Calculated properties

Si0.5Ge0.5(100)-(2×1), with one H on each dimer atom, etch step (*Ge)(*Si)(*SiH)GeF + HF(g) + H2O(g) → (*Ge)(*SiH)GeF2 + *SiH + H2O(g) (HF breaking the Ge-Si back bond, with H2O as the proton's relay), at the Ge that starts bonded to F at 1.77, Si at 2.40, Si at 2.47 and Ge at 2.44 Å, whose 2.40 Å bond breaks, 1.22 nm² cell by r2SCAN+rVV10 (remark: its k-points omit Γ, so the gap may be too wide; one random arrangement of the alloy) -> lowest unoccupied level of the slab (after the step, with any gaseous product gone, relative to vacuum) -3.88 eV
Si(111) surface with each topmost Si atom bonded to one H atom, etch step (*Si)3SiH + NF2(g) → (*Si)3Si• + NHF2(g) (NF2• taking H), 1.15 nm² cell by r2SCAN+rVV10 (remark: its k-points omit Γ, so the gap may be too wide) -> lowest unoccupied level of the slab (after the step, with any gaseous product gone, relative to vacuum) -3.96 eV